bare (110)-oriented molybdenum surface, surface Mo atom (bonded to 10 Mo, and to C and Co of the adsorbate; level with the adsorbate-free surface's top heavy atom) beside the adsorbed product of the step CCTBA → CO* + C11H10Co2O5* (CCTBA dissociates at its Co-C bond), 0.89 nm⁻² coverage
functional: RPBE ΔSCF on r2SCAN+rVV10 geometries
remark: its lab check passed, but had no case like this; the product may have lower forms
Mo 3d5/2 core-level binding energy relative to E_F (calibrated against one experimental peak): 227.77 eV
Mo 3d5/2 chemical shift referenced to the substrate's own Mo 3d5/2 line: -0.12 eV